Q: What does r2SCAN give for Cs2(O3)2(O2)Cl2 (Cmmm, no. 65) (remark: the magnetic order is undecided)?
A: The max. atomic moment is 0.57 μB, the magnetic polarization J is 0.08 T and the min(E_non-FM) − E_FM is 0.0 meV per magnetic atom.

Task: estimate the r2SCAN result for paracelsian-type SrGa2Si2O8.
Answer: net magnetic moment μ 0.00 μ_B/atom

Task: estimate the r2SCAN result for TaNb2O8 (P-1).
Answer: formation energy per atom -2.79 eV per atom

Q: What does r2SCAN give for Mn3Rh3Si2B (P-62m, no. 189)?
A: The volume per atom is 12.6 Å^3/atom.

Q: What does HSE06 give for KBi2ScTiOs2O12 (P1)?
A: The calculated minimum direct band gap is 1.98 eV and the crystal density is 7.57 g/cm3.

Task: estimate the r2SCAN result for AlB8 (C2/m, no. 12).
Answer: formation energy per atom -0.03 eV per atom

Q: What does HSE06 give for sodium nickelate (Pna2_1, no. 33)?
A: The calculated VBM–CBM gap is 3.37 eV.

Q: What does r2SCAN give for the (130) facet of Ca2BiO4 (Pbam, no. 55)?
A: The ionization potential is 4.68 eV.

Task: estimate the r2SCAN+U result for CuBe3O4 (I-42m, no. 121).
Answer: calculated VBM–CBM gap 1.46 eV

Q: What does r2SCAN give for the (0001) facet of Li6Tc3N6HF2 (P6_3/mcm, no. 193) (another cut) (remark: may be polar)?
A: The E_surf is 2.81 J m⁻².

Task: estimate the r2SCAN result for SrNbWO6 (P4/mmm).
Answer: volume per atom 13.4 Å^3/atom

Q: What does HSE06 give for Sr2Zr7O16 (R-3)?
A: The net magnetic moment μ is 0.00 μ_B/atom.